Calculated properties

Crystal & System & Functional & Remark & Reaction free energy ΔG (T = 25 °C, p = 1 bar for each gas) [eV] & Reaction free energy ΔG (T = 400 °C, p = 1 bar for each gas) [eV] & Reaction free energy ΔG (T = 900 °C, p = 1 bar for each gas) [eV] \\
\hline
amorphous SiOCN with 11% H (modelled as Si40O40N18C10H14) & reaction Si-C + H2O → Si-OH + H-C of one molecule with one Si-C bond, at one 1.98 Å bond picked for a low transition state and for a low product, with the attacked Si bonded to 2 O, 1 N and 1 C, and the leaving C to 2 H and 2 Si at angles of 97°, 109° and 140° to the bond & r2SCAN+rVV10 & this method missed its lab check on reaction energies; the glass is a bond-switching model & -2.52 & -1.92 & -1.15 \\